monoclinic hafnium dioxide [P21/c], Cu_i–Si_Hf, ground-state structure at each charge state q by HSE06 hybrid DFT (remark: the supercell may bias an open shell's anisotropy; not checked against measurements) → Fermi level above EV at which the stable charge state changes between +2 and +1, for a hydrostatic volume change of -1.5% 2.560 eV, Fermi level above EV at which the stable charge state changes between +2 and +1, for a hydrostatic volume change of +1.5% 2.611 eV, CTL (+2/+1) referenced to the valence band edge, -2% in-plane biaxial strain on (001) 2.584 eV, CTL (+2/+1) referenced to the valence band edge, +2% in-plane biaxial strain on (001) 2.648 eV, ε(+2/+1) − E_VBM under [100] uniaxial stress at -1% strain 2.582 eV, ε(+2/+1) − E_VBM under [100] uniaxial stress at +1% strain 2.582 eV